compound, system, method, remark, ⁶³Cu quadrupole coupling constant CQ [MHz], quadrupole asymmetry parameter
baddeleyite-type HfO₂, "complex of a Sn dopant on a Hf site and Cu at an interstitial site, charge 0, spin 1/2, about C1 symmetry, nucleus: Cu with 3 O at 1.97 to 2.03 Å, 1 Sn at 2.45 Å and 2 Hf at 2.75 Å, part of the defect, 2.45 Å from the atom with the most spin", hybrid DFT (HSE06), not checked against measurements; this charge is never the stable one, -32.7, 0.71